Calculated properties

With DFT-r2SCAN, we obtain for Y5IrPd2 (Pbam) a ρ × λ (worst axis) of 39.1 ×10⁻¹⁶ Ω m².

With DFT-r2SCAN, we obtain for RuGe2 (C2/m, No. 12) a ρ × λ (worst axis) of 141 ×10⁻¹⁶ Ω m².

Calculations on CaRh6Bi4 (P-6m2) with DFT-r2SCAN yield a ρ × λ (worst axis) of 24.2 ×10⁻¹⁶ Ω m².

Calculations on CaZn2GaGe (Imm2, No. 44) with DFT-r2SCAN yield a ρ × λ (worst axis) of 51.8 ×10⁻¹⁶ Ω m².

With DFT-r2SCAN, we obtain for Ni12GaSi3 (P4/mmm, No. 123) a ρ × λ (worst axis) of 30.0 ×10⁻¹⁶ Ω m² and a transport spin polarization Pt of 14 %.

With DFT-r2SCAN, we obtain for SrY2MnN4 (Cmcm, No. 63) a ρ × λ (worst axis) of 521 ×10⁻¹⁶ Ω m².

Calculations on MnRuIr6 (P-6m2, No. 187) with DFT-r2SCAN yield a ρ × λ (worst axis) of 10.9 ×10⁻¹⁶ Ω m².

Calculations on Ag2In (I4/mmm, No. 139) with DFT-r2SCAN yield a ρ × λ (worst axis) of 11.5 ×10⁻¹⁶ Ω m².